Calculated properties

[harmonic transition-state theory on optB88-vdW//rev-vdW-DF2] reaction Ru(chd)* + O* → Ru* + cyclo[CH(O)CH2CH2CHCHCH]* on Ru(0001), chd: 1,3-cyclohexadiene (remark: the same calculation in rev-vdW-DF2 missed its lab check on barriers): 200 °C forward rate constant per site at unit coverages, log10(k/s⁻¹) = -10.8, 300 °C forward rate constant per site at unit coverages, log10(k/s⁻¹) = -6.9, 400 °C forward rate constant per site at unit coverages, log10(k/s⁻¹) = -4.1, log10 of the reverse reaction rate per site in s⁻¹ at unit coverages and 300 °C = 1.1